Calculated properties

Crystal; Symmetry; Method; DOS at the Fermi level [per eV per atom]
Ag2SnSbSe4; I4/mmm; r2SCAN+rVV10; 0.40
orthorhombic Mg6NiPd5; Cmmm, #65; r²SCAN; 0.33
monoclinic Ni2Pd5Au5; C2/m, #12; r²SCAN; 0.63
tetragonal La2Co3NiP4; P-4m2, #115; r²SCAN; 0.40
tetragonal CuAuO2; I4122, #98; r²SCAN; 0.36
orthorhombic Sr3Ag4In4; Immm, #71; r²SCAN; 0.42
monoclinic Hf5ZrN3; C2/m, #12; r²SCAN; 0.41
NbVAs2; Pnma; r²SCAN; 0.12
monoclinic Sc6CuAl3; P21/m, #11; r²SCAN; 0.74
monoclinic Hf2Pd5Pt5; C2/m, #12; r²SCAN; 0.61
orthorhombic Li2SbBr6; Pnnm, #58; r2SCAN+rVV10; 0.19
BaIrO3; Cmcm; r²SCAN; 0.31
hexagonal Y3CrGa3Ge2; P-62m, #189; r²SCAN; 0.21
tetragonal Mg3PdZn2; P4/mmm, #123; r²SCAN; 0.26
tetragonal Pd15PtSn4; P4/mmm, #123; r²SCAN; 0.36
tetragonal Ca3ScZn4; P4/mmm, #123; r²SCAN; 0.60
orthorhombic YCrSi2; Cmcm, #63; r²SCAN; 0.28
tetragonal LaMg3In4; P4/mmm, #123; r²SCAN; 0.33
monoclinic Co3Ni4Ir2; C2/m, #12; r²SCAN; 0.76
tetragonal Pd7SnP2Te2; I4/mmm, #139; r²SCAN; 0.32
tetragonal TaNbVRu; P4mm, #99; r²SCAN; 0.48
antiperovskite SrPt3P; -; r²SCAN; 0.44
orthorhombic Ca3MgIr3; Cmcm, #63; r²SCAN; 0.29
tetragonal Sc5Ga2Al; I4/mcm, #140; r²SCAN; 0.74